compound & system & functional & lowest Wiberg bond order from Pb to ammonia & highest Wiberg bond order from Pb to ammonia & Pb–OH₂ bond order (Wiberg) \\
\hline
aqueous [Pb(NH3)3(H2O)2]²⁺ & roughly square pyramidal, singlet & ωB97M-V/SMD//B3LYP-D4 with no outer waters & 0.35 & 0.40 & 0.14 \\